Computed values

EuZrGeO₅ [No. 2] / PBE+U / formation energy -3.17 eV atom⁻¹
BaMgPt₆O₈ [No. 200] / LDA (VWN) (remark: doubtful) / density of states N(E) averaged over approximately E_F ± 0.4 eV 0.248 states/eV per atom
Cs2LiCoF6 [R-3m], +2% biaxial strain in the (0001) plane / PBEsol (remark: doubtful: the gap is so narrow that the bands may be crossed or inverted) / calculated band gap E_g 0.02 eV
Sn₂GeMgO₄, 2D sheet, uniaxial strain ε_xx = -0.8%, x ∥ shortest lattice vector / HSE06@PBE (remark: doubtful) / valence band maximum below the vacuum level 5.29 eV
GaAlNP [P3m1] / PBE (remark: without LO-TO splitting) / highest Γ-point phonon frequency 546 cm^-1
BiOBr [No. 62], +1.5% isotropic strain within the (001) plane / r2SCAN / conduction-band effective mass 0.61 m_0
InGaAlN₃ [No. 44], (001) biaxial strain, ε_∥ = +3.6%, ε_⊥ = 0 / PBE / directionally averaged hole effective mass (harmonic mean) 0.277 m_0 / energy relative to the unstrained structure 33.17 meV/atom / average in-plane normal stress (+ tensile, − compressive) 10.70 GPa
Mo₄GaTe₈ [No. 216], -1% isotropic strain within the (001) plane / PBE / ρ 7.496 g/cm^3 / avg. NN distance r_NN 2.639 Å / shortest Mo–neighbor distance in the first coordination shell 2.643 Å / longest Mo–neighbour distance in the first coordination sphere 3.052 Å / out-of-plane strain ε_⊥ for the (001) orientation 0.711 %
Sc₂FeO₃S [No. 187], (0001)-layered antiferromagnetic order / PBE / density of states N(E) averaged over approximately E_F ± 0.4 eV 0.202 states/eV per atom / maximum site-projected spin moment 3.419 μ_B
MnPtAgPb [No. 111] / SevenNet-0 (machine-learned potential) / formation energy 0.09 eV atom⁻¹
Ge₂Al₂Te₅ [No. 164], P = 4 GPa / LDA (remark: doubtful) / density of states N(E) averaged over approximately E_F ± 0.2 eV 0.169 states/eV per atom
B₄N₃P [No. 156] / r2SCAN / formation energy -0.65 eV atom⁻¹
Zr₂FeSe₂S₂ [No. 8] / SevenNet-l3i5+D3(BJ) (machine-learned potential) / formation energy -1.22 eV atom⁻¹
Au₃Ag₃Sb₂ [No. 187] / LAK / density of states N(E) averaged over approximately E_F ± 0.2 eV 0.277 states/eV per atom
BaTmCo4O7 [Cc] / PBE+U / formation energy -2.14 eV atom⁻¹
HfSeTe, 2D sheet / RPBE / conduction band minimum below the vacuum level 4.57 eV
ordered In₀.₅Ga₀.₅P₀.₅Sb₀.₅ [No. 25] / PET-OMAD-S (machine-learned potential) / formation energy -0.13 eV atom⁻¹
wolframite-type ScTaO₄, [100] axis strained uniaxially by -1.5% / rev-vdW-DF2 / calculated E_g^dir 4.008 eV
MgCdSn2O6 [R3] / MACE-MPA-0 (machine-learned potential) / C44 42.42 GPa / ν_VRH 0.316 / longitudinal sound velocity v_l (polycrystalline) 5.795 km/s / polycrystalline shear wave velocity 3.009 km/s / θ_D from elastic constants 431.9 K
YHfFe4 [F-43m], no spin / r2SCAN / density of states N(E) averaged over approximately E_F ± 0.2 eV 1.458 states/eV per atom
TiPtSi [No. 62], (001) biaxial strain, ε_∥ = +1.6%, ε_⊥ = 0 / PET-OMAD-S (machine-learned potential) (remark: without LO-TO splitting) / highest Γ-point phonon frequency 405 cm^-1
Bi₈Se₃P [No. 156] / PET-MAD-S 1.6 (machine-learned potential) (remark: doubtful: it includes the strain energy of another functional's geometry) / formation energy -0.08 eV atom⁻¹
Hf₃GeSi₂N₈ [No. 6] / RPBE (remark: doubtful: it includes the strain energy of another functional's geometry) / formation energy -0.68 eV atom⁻¹
Ag₂CuSn [No. 156], P = 10 GPa / PBEsol (remark: doubtful) / density of states N(E) averaged over approximately E_F ± 0.2 eV 0.294 states/eV per atom
MoN [P63/mmc], +2% biaxial strain in the (0001) plane, other dimensions held / revPBE / calculated band gap E_g 0.00 eV; vs observed: unstrained MoN (hexagonal, ordered, P63mc): band gap = 0 eV (a metal, no gap)
ZrTiO4 [I-4m2], +0.8% biaxial strain in the (001) plane / PBEsol / energy relative to the unstrained structure 1.383 meV/atom / average in-plane normal stress (+ tensile, − compressive) 2.123 GPa
ordered Sn₀.₄Si₀.₆C [No. 160] / MACE-MPA-0 (machine-learned potential) / bulk elastic modulus 167 GPa
Zr₃Nb₃C₄ [No. 156], P = 5 GPa / r2SCAN / cell length a 3.228 Å / ρ 7.025 g/cm^3 / avg. NN distance r_NN 2.207 Å / first-shell ⟨d⟩ at the Zr site 2.288 Å
MgZn [R-3m], at 5 GPa / PBEsol / density of states N(E) averaged over approximately E_F ± 0.2 eV 0.352 states/eV per atom / Fermi velocity averaged over the Fermi surface 11.95 10⁵ m/s / enthalpy relative to the CsCl-type phase 105.2 meV/atom
HfVN₂ [No. 47] / PBE / density of states N(E) averaged over approximately E_F ± 0.4 eV 0.345 states/eV per atom / maximum site-projected spin moment 1.782 μ_B
ordered Ge₁.₅Si₁.₅N₄ [No. 5], [001] axis strained uniaxially by -3% / PBEsol / conduction-band effective mass 0.40 m_0
SrCd₂Ag [No. 123], at the lattice parameters of SrIn₂Ag / PBEsol (remark: without LO-TO splitting) / highest Γ-point phonon frequency 110 cm^-1